Calculated properties

Calculations on a neutral oxygen interstitial in rhombohedral CdZn5S5Se (R3) (24-atom cell, from the pure elements) with r2SCAN+rVV10 (remark: doubtful: it includes the strain energy of another functional's geometry) yield a ΔEf of -0.10 eV.
Calculations on the (11-20) rhombohedral Cd2HgO3 surface (R-3m) (6.8 Å film) with DFT-HSE06 yield an E_vac − E_VBM of 5.86 eV.
With PET-OMat-S (machine-learned potential), we obtain for rhombohedral Ta3V3Si2 (R32) an E_f of -0.33 eV atom⁻¹.
With DFT-r2SCAN, we obtain for mercury incorporated on the aluminum sublattice in rhombohedral Nb3Mo3PtAl (R3) (1 in 4) an electronic DOS in a window of about ±0.4 eV centered on the Fermi energy of 0.995 states/eV per atom.
With SCAN+rVV10, we obtain for the (100) tetragonal Sr2Pd4As3 surface (I-4m2) (8.5 Å film) a work function Φ of 3.95 eV.
When PbFe0.5Nb0.5O3 (alloy, rhombohedral perovskite, R3) is measured, the ordered moment is 0.8 μB (polycrystal, for Fe, 77 K, neutron diffraction). With DFT-PBEsol, we obtain for Pb2FeNbO6 (Fm-3m) an electronic DOS in a window of about ±0.4 eV centered on the Fermi energy of 0.184 states/eV per atom, a spin polarisation in the vicinity of the Fermi level of 1.11 % and a largest atomic spin magnetic moment of 3.905 μ_B.
Calculations on the (010) surface of La6GeSe5 (C2/m) (6.4 Å film) with DFT-PBEsol yield a γ_surf of 0.90 J/m^2.
With DFT-r2SCAN, we obtain for aluminum incorporated on the silicon sublattice (next to 2 Ge and 2 Si) in monoclinic GeSi2 (P2/m) (1 in 16) an a-axis lattice constant of 6.748 Å, a unit cell dimension b of 3.903 Å, a unit-cell edge length c of 9.640 Å, a mean dopant-site bond length (CN = 4) of 2.434 Å and a lattice volume change on a per-atom basis of 1.085 %.
Calculations on monoclinic Ta2W (C2/m) with DFT-HSE06 yield an electronic DOS in a window of about ±0.4 eV centered on the Fermi energy of 0.787 states/eV per atom.
Calculations on orthorhombic WVS3Se (Imm2) with r2SCAN+D3(BJ) yield an electronic DOS in a window of about ±0.4 eV centered on the Fermi energy of 0.135 states/eV per atom, a spin polarisation in the vicinity of the Fermi level of -54.20 % and a largest atomic spin magnetic moment of 1.014 μ_B.
With SevenNet-0 (machine-learned potential), we obtain for a neutral tantalum monovacancy (14-fold site) in cubic Ta7Ir (Pm-3) (32-atom cell, Ta-rich) a ΔEf of 2.88 eV.
With DFT-r2SCAN, we obtain for trigonal InGa3PAs3 (P3m1) an a-axis lattice constant of 4.032 Å and a unit-cell edge length c of 13.35 Å.
With DFT (LDA), we obtain for the (110) tetragonal Zr2MoCu surface (P4/mmm) (9.4 Å film) a work function Φ of 3.98 eV.
Calculations on platinum incorporated on the copper sublattice in trigonal Ti2CuAl3 (P3m1) (1 in 4) with DFT-r2SCAN yield an a-axis lattice constant of 2.848 Å, a unit-cell edge length c of 13.25 Å, a mean dopant-site bond length (CN = 12) of 2.761 Å and a lattice volume change on a per-atom basis of 0.588 %.
Calculations on the (110) tetragonal Ba2SrMg surface (P4mm) (15.0 Å film) with DFT-HSE06 yield an electronic DOS in a window of about ±0.2 eV centered on the Fermi energy of 1.153 states/eV per atom.
With DFT-r2SCAN, we obtain for triclinic K4H4SeS3 (P1) a cell volume per atom of 31.9 Å³ per atom.